rev-vdW-DF2//r2SCAN+rVV10 gives the etch step (*Si)3Si(CH3) + HF(g) → (*Si)2SiF(CH3) + *SiH (HF breaking the Si-Si back bond) on CH₃-functionalized silicon (111) with a single Si-CH₃ bond at each outermost atom (1.15 nm² supercell) (remark: not checked against measurements) a reaction energy E_rxn of product formation at the best site located, referenced to infinitely separated reactants of 0.06 eV. transition-state theory on r2SCAN+rVV10 gives the etch step (*Ge)2(*GeH)Ge(OH) + HF(g) + H2O(g) → (*Ge)(*GeH)GeF(OH) + *GeH + H2O(g) (HF breaking the Ge-Ge back bond, with H2O as the proton's relay) on Ge(100)-(2×1), with one OH and one H on each dimer, and every OH on the same side of the row (at the Ge that starts bonded to O at 1.80, Ge at 2.44, Ge at 2.45 and Ge at 2.52 Å, whose 2.44 Å bond breaks, 1.28 nm² cell) (remark: this method missed its lab check on barriers; a higher saddle may lie on the way) a log10 k (k in s⁻¹, reaction from the adsorbed state, 25 °C) of -20.5, a log10 k (k in s⁻¹, reaction from the adsorbed state, 250 °C) of -6.3 and a log10 k (k in s⁻¹, reaction from the adsorbed state, 600 °C) of 1.4.